crystal  symmetry  system  method  remark  wind effective charge–resistivity product K for current along the hop direction (negative if the atom is pushed with the electrons) [uOhm cm]
Ru  P63/mmc  jump of one solute Ag atom into a neighboring Ru vacancy, 2.7 Å jump with fractional vector 1, 1, 0  r²SCAN + a wind-force scattering model  this method missed its lab check; the calculated sign isn't robust; its sign is often wrong in transition metals  -3